First-principles data

Crystal & Symmetry & System & Theory & Remark & Result \\
\hline
hydroxylated monoclinic HfO2 (001) facet with 7.6 μ-OH groups per nm² & - & surface O atom (bonded to 2 Hf, and to Sn of the adsorbate; 0.1 Å below the adsorbate-free surface's top heavy atom) beside reacted Sn(NMe2)4 (turned into C8H25N4Sn (with H from the slab, on Hf and O)), coverage 0.95 per nm² & PBEsol ΔSCF on r2SCAN+rVV10 geometries & its lab check passed, but had no case like this; other products may be lower & O 1s binding energy (referenced to the vacuum level of the adsorbate-free surface, calibrated to one measured line) 535.22 eV; XPS chemical shift of O 1s from the substrate component -0.18 eV \\
perovskite superlattice with SrTiO3 and SrSnO3 layered parallel to the (110) plane & - & 1 and 1 cation planes in turn, stress-free, space group P21, pseudocubic axes a ≤ b & PBEsol on r2SCAN+rVV10 geometries & not checked against measurements & ⟨Z*aa⟩ of Ti 5.73 e; average Born effective charge of Ti along the b axis 5.79 e; average Born effective charge of Ti along the c axis 5.75 e; ⟨Z*aa⟩ of O -2.63 e; average Born effective charge of O along the b axis -2.65 e; average Born effective charge of O along the c axis -2.52 e \\
SiGe (F-43m) with S on 3.12% of the Si sites (7.3×10²⁰ cm⁻³) & - & ordered alloy, periodic array of neutral dopants, at the undoped r2SCAN lattice, site symmetry -43m, no spin-orbit coupling & TASK on r2SCAN geometries & not checked against measurements; another form is close in energy, and other methods may prefer it; its carriers are neither clearly free nor bound & calculated mean in-gap impurity-band position ⟨EIB⟩ − E_VBM 0.95 eV; calculated lower edge of the in-gap impurity band relative to the VBM 0.48 eV; calculated in-gap impurity band maximum above the valence band edge 1.12 eV; occupancy of the in-gap impurity band 96 %; S contribution to the impurity band in the band gap 13 %; combined contribution of the sites adjacent to the S dopant to the in-gap defect band 44 % \\
extra germanium atom in phosphosilicate glass with a 1:8 P-to-Si ratio & - & mean over cells' lowest sites & HSE06 on r2SCAN geometries & not checked against measurements; the glass is a bond-switching model & transition level (+2/0) above Ev 3.26 eV \\
monoclinic gallia & - & Al substitutional on Ga paired with a Zn substitutional on Ga, charge 0, spin 1/2, on the Ga site with 4 O at a mean 1.84 Å and the Ga site with 6 O at a mean 2.00 Å, about C1 symmetry, nucleus: Ga with 4 O at 1.81 to 1.91 Å, 1.91 Å from the atom with the most spin & HSE06 & - & e²qQ/h for ⁶⁹Ga 29.4 MHz; asymmetry parameter of the electric-field-gradient (EFG) tensor 0.74; integrated spin magnetization in the atom's Voronoi volume -0.006 electrons; l = 0 projected spin population in the atom's PAW sphere -0.004 electrons; spin-up minus spin-down p occupation in the atom's PAW sphere -0.009 electrons; d contribution to the site's PAW-sphere spin magnetisation 0.003 electrons \\
O-covered Mo(110) (0.50 ML, threefold sites, 2×1) & - & N atom (in C8H21N2Si; bonded to 2 C and Si; one of 2 alike) of reacted SiH2(NEt2)2 (split into C8H21N2Si (on O) and H (on Mo)), coverage 0.55 per nm² & r2SCAN ΔSCF on r2SCAN+rVV10 geometries & its lab check passed, but had no case like this; other products may be lower & N 1s BE (vs. EF, one-point calibration to experiment) 398.11 eV \\
α-cristobalite SiO2(101) with 4.9 single silanols per nm² & - & band of the rock of CH3 bonded to Al (mixed with the motion of the slab's own bonds; 3 modes per cell) at the reacting site after the step O-SiMe3* + AlMe3 → O-AlMe2* + SiMe4 (earlier: SiMe3(NMe2) binds at O-H and loses NMe2 as HNMe2), 1.6 nm² cell & PBEsol & not checked against measurements; the product may have lower forms; less sure, as it couples to atoms that were held & IR band intensity per simulation cell (electric field along the surface normal) 8.6 km/mol \\
one S atom on free-standing graphene with a four-atom hole (one C and its three neighbours) & - & at the transition state for passing through & r2SCAN+rVV10 & bonds of the sheet break open & max. harmonic vib. freq. of the guest (frozen host) 633 cm⁻¹; 2nd highest harmonic normal-mode frequency of the guest with all host atoms fixed 521 cm⁻¹ \\
amorphous Ga-Zn oxide (Ga:Zn = 1:1) & - & Ga atom (neighbours O at 1.81, 1.82, 1.83 and 1.88 Å; nearest metal Zn at 3.12 Å; 2.46 Å from the defect) at interstitial H (charge +1; as a hydroxyl; nearest metals Zn at 2.5 Å, Ga at 2.5 Å, Ga at 2.5 Å, Ga at 2.6 Å and Zn at 2.8 Å) & LAK on r2SCAN geometries & such values missed their lab check; a learned potential made the glass; includes a lasting rearrangement of the glass & nuclear quadrupole coupling constant C_Q of ⁷¹Ga -8.2 MHz; EFG tensor asymmetry 0.59 \\
Al3Pd2 & P-3m1 & D513 structure, in shear on (0001) along [-12-10], other stresses relaxed & PBEsol & the indices depend on the axes' setting, which may be turned 180° about c from the usual one & Cauchy shear stress τ under 18.4% shear deformation 9.27 GPa; Cauchy shear stress τ under 19.2% shear deformation 7.36 GPa; Cauchy shear stress τ under 21% shear deformation 1.21 GPa \\
tungsten disilicide & I4/mmm & free-standing (110) nanofilm (thickness 1.14 nm), 5 atomic layers, with 5.6 Cl atoms/nm² adsorbed in an ordered layer on the top face & r2SCAN & - & DOS(EF) normalised by the number of atoms in the conductor 0.506 states/(eV atom) \\
HfZrO4 & Pc & W on Hf's site next to interstitial O, polar orthorhombic phase, Hf and Zr in alternate (001) planes, charge +1, spin 1/2, about C1 symmetry, nucleus: O with 1 W at 1.91 Å, 1 O at 1.97 Å, 1 Hf at 2.18 Å and 1 Zr at 2.46 Å, part of the defect, 1.97 Å from the atom with the most spin & HSE06 & this charge is never the stable one; the sign means little, as η is near 1 & ¹⁷O CQ 4.28 MHz; asymmetry parameter of the electric-field-gradient (EFG) tensor 0.94 \\